Calculated properties

MACE-MPA-0 (machine-learned potential) gives CaH4O2Br2 [C2/m] a formation energy of -1.6 eV/atom. N12 predicts that KP6 [Pm-3m] has a formation energy of 0.5 eV/atom. PET-OMat-S (machine-learned potential) gives AgGdGe [P6_3/mmc] a formation energy of -0.6 eV/atom. MACE-MPA-0 (machine-learned potential) predicts that Au2Pd6W [C2/m] has a formation energy of 0.0 eV/atom.